First-principles data

formula & method & shear modulus of elasticity [GPa] & Young's modulus E [GPa] & Poisson's ratio σ & crystallographic density D$_x$ [g/cm3] & modulus of hydrostatic compression [GPa] & universal anisotropy index A^U \\
\hline
1:2 ordered perovskite barium cobalt tantalate & r2SCAN+U & 79.5 & 203 & 0.28 & 7.87 & 152 & 0.26 \\